Calculated properties

r2SCAN gives Os on InAlAs2(001) an interfacial energy γ of 1.92 J/m².

r2SCAN gives the Ta–InAs(100) interface an interfacial energy γ of -0.213 J/m².